Calculated properties

When LaIn2BiTe4 [P2/m] (+1.2% biaxial strain in the (001) plane) is calculated with GGA-PBEsol, the volume is 34.2 Å³ per atom.

We ran vdW-DF3-opt1 on CaLaCoCu [Amm2] and found that its density of states within about 0.2 eV of the Fermi level is 0.721 states/eV per atom.